{"compound": "ruthenium nickel silicide (RuNiSi2)", "space_group": "Pmn2_1", "method": "PBE", "formation energy [eV per atom]": -0.6}
{"compound": "cupric sulfate", "space_group": "Cmcm", "observed": "CuSO4 (Pnma): formation enthalpy = -769.86 kJ/mol (298 K)", "method": "PBEsol", "formation energy [eV per atom]": -1.1}
{"compound": "tantalum monosulfide", "space_group": "P-6m2", "method": "PBE", "formation energy [eV per atom]": -0.7}
{"compound": "ordered Al0.25In0.75N", "space_group": "P6_3mc", "method": "PET-OMat-S (machine-learned potential)", "formation energy [eV per atom]": -0.3}
{"compound": "In5GaBAlP8", "space_group": "Pm", "method": "r2SCAN", "remark": "doubtful: it includes the strain energy of another functional's geometry", "formation energy [eV per atom]": -0.3}
{"compound": "ordered K0.5Na1.5BaSnO4", "space_group": "P1", "method": "LAK", "remark": "doubtful: it includes the strain energy of another functional's geometry", "formation energy [eV per atom]": -2.0}
{"compound": "hafnium niobium titanium carbide (Hf2NbTi2C5)", "space_group": "Imm2", "method": "r2SCAN", "formation energy [eV per atom]": -1.0}
{"compound": "SnGe2", "space_group": "P3m1", "method": "PBEsol", "formation energy [eV per atom]": 0.0}